Q: What does r2SCAN+SOC give for n-type carriers in Cl$_{6}$InNa$_{3}$ (P-31c)?
A: The Seebeck coefficient S at T = 600 K and doping concentration 1e+21 cm⁻³ is -38 μV/K.

Q: What does r²SCAN give for SrIr2O6 (P-31m)?
A: The size of the Ir NMR quadrupolar coupling C$_{Q}$ is 117 MHz and the highest Ir NQR frequency is 63.0 MHz.